Calculated properties

Q: What does r²SCAN give for monoclinic β-Ga2O3 (C2/m) with 4.17% of the Ga atoms replaced by Pb (1.6×10²¹ cm⁻³) (neutral impurity under periodic boundary conditions, site surrounded by 6 O, site-symmetry group m (C_s), cell held at the undoped r2SCAN lattice, without spin-orbit coupling) (remark: not checked against measurements; another form is close in energy, and other methods may prefer it; its carriers are neither clearly free nor bound)?
A: The CB group velocity divided by that of the pristine host, corrected for supercell folding and taken at the level one electron per impurity atom would reach is 0.95, the conduction-band spectral weight after unfolding, at the energy one electron per impurity atom would reach is 77 %, the proportion of conduction-band wavefunction weight on Pb sites at E_F assuming one electron per dopant is 4.0 % and the host CB weight on the substitution site before doping (at E_F for one electron per dopant) is 2.0 %.

Q: What does PBEsol on r²SCAN geometries give for Co migration by the vacancy mechanism in RuSi (space group Pm-3m) (on Ru's site, paired with a vacancy of Ru) (remark: not checked against measurements; an upper bound; activation energies built on it missed their lab check)?
A: The migration barrier in all three dimensions is 3.82 eV and the highest transition-state energy among the impurity hops, referenced to the ground-state impurity–vacancy complex is 2.99 eV.

Q: What does HSE06 on r²SCAN geometries give for an O atom (bonded to 2 In and 2 Ga; 3.51 Å from the defect) at interstitial H (charge +1; as a hydroxyl; nearest metals Ga at 2.4 Å, Ga at 2.5 Å, Ga at 2.6 Å, In at 2.8 Å and Zn at 2.8 Å) in amorphous 2:3:1 indium-gallium-zinc oxide (remark: such values missed their lab check; a learned potential made the glass)?
A: The NQCC C_Q for ¹⁷O is 2.22 MHz.

Task: estimate the optB88-vdW//rev-vdW-DF2 result for SiFI2* → SiFI* + I* on the Mo/Si-terminated (110) surface of tetragonal MoSi2 (remark: not checked against measurements).
Answer: reaction energy with each species adsorbed separately 0.21 eV

Task: estimate the PBEsol on r²SCAN+rVV10 geometries result for an unsupported 6-cation-layer slab model of the rutile (P42/mnm) TiO2 (110) surface (2×1 cell, bare, 1 Sr_Ti + 1 V_O per 38 Å² cell, dopants in the second cation layer) (remark: not checked against measurements).
Answer: solution energy (taking up rock-salt SrO and giving off rutile TiO2) 0.536 eV per Sr and ΔE_vac(doped) − ΔE_vac(undoped) with ΔE_vac taken as dopant-side face minus far face 0.32 eV

Q: What does r²SCAN+rVV10 give for a 3-atom Fe cluster on bare TiC(100) (lowest flat-lying form)?
A: The minimum intra-cluster Fe-Fe bond length is 2.25 angstrom, the d_min to surface C is 1.86 angstrom, the cluster net charge from Bader analysis is 0.72 e, the net Hirshfeld spin moment of the cluster is 9.2 μB and the adhesion energy relative to the free cluster frozen in its supported geometry (positive = bound) is 6.71 eV.

Task: estimate the HSE06 result for V_Si near the interface of SiO2 on the 4H polytype of SiC, (11-20) face (on the 4H-SiC side, 6.8 Å from interface 1, site with 4 C nearest neighbors) (remark: one site in one model; the defect moves or rebonds away from this site; this method missed its lab check).
Answer: Hubbard U of the defect level, U_eff, with q = +1 as the middle charge state 0.92 eV, Hubbard U of the defect level, U_eff, with q = 0 as the middle charge state 0.02 eV and Hubbard U of the defect level, U_eff, with q = -1 as the middle charge state 0.36 eV

Q: What does TASK on r²SCAN geometries give for Pmc2₁ MgZnO2 with an Hf-for-Zn substitution level of 3.12% (6.6×10²⁰ cm⁻³) (ordered alloy phase, periodic dopants in the neutral charge state, undoped r2SCAN lattice vectors, spin-orbit effects omitted) (remark: not checked against measurements)?
A: The centre of the Hf d level in the conduction band measured from the top of the valence band is 6.88 eV, the lower edge of the Hf d level in the conduction band relative to the VBM is 6.51 eV, the top of the Hf d states in the conduction band, measured from the valence band maximum is 7.49 eV, the degree of filling of the Hf d-derived band lying in the conduction band is 0.0 % and the Hf-projected weight of the Hf d resonance in the conduction band is 50 %.

Q: What does B2GP-PLYP-D3(BJ)//ωB97X-D3(BJ) give for the gas-phase dissociative electron attachment e⁻ + RhCp(vtms)(CO) → RhCp(CO)⁻ + SiMe3(vinyl) (vtms: vinyltrimethylsilane) (remark: not checked against measurements)?
A: The reaction threshold energy from thermochemistry at 0 K is 0.69 eV.

Q: What does r²SCAN on HSE06 geometries give for a platinum-on-zirconium substitution in monoclinic zirconia (space group P2_1/c, No. 14) (charge +2, spin 1, about C1 symmetry, nucleus: O with 1 Pt at 1.93 Å and 2 Zr at 2.12 to 2.20 Å, 2.66 Å from the atom with the most spin) (remark: a lower, rearranged state exists; in a test radical the isotropic part was over 25% off the all-electron value)?
A: The isotropic part of the ¹⁷O hyperfine tensor is -7.93 MHz and the anisotropic ¹⁷O hyperfine coupling constant b (A∥ = a + 2b) is -8.51 MHz.

Q: What does r²SCAN+rVV10 give for the band of the skeletal bend at C bonded to three C and Ru (the lower in wavenumber of 2 such; one mode per cell) at the reacting site after the step Ru(dmbd)(CO)3 → Ru(dmbd)(CO)2* + CO (dmbd = 2,3-dimethylbutadiene) on hydroxylated α-Al2O3(0001) surface with 15.3 bridging OH groups per nm² (simulation cell of 1.4 nm²) (remark: the product may have lower forms)?
A: The contribution of the assigned motion to the band is 23 %.

Q: What does LC-ωPBE-D3(BJ)/SMD//B3LYP-D4 with no outer waters give for the aqueous conversion of [Sn(C3H2O4)(OH)]⁻ (distorted trigonal pyramidal, singlet, ligand bound by 2 carboxyl O) to [Sn(C3H3O4)(OH)2]⁻ (trigonal pyramidal, singlet, ligand bound by 1 carboxyl O, protonated at carboxyl O) (balanced by liquid water; ligand, in any protonation state: malonate) (remark: not checked against measurements)?
A: The standard Gibbs free energy change at 25 °C is 33.7 kJ/mol.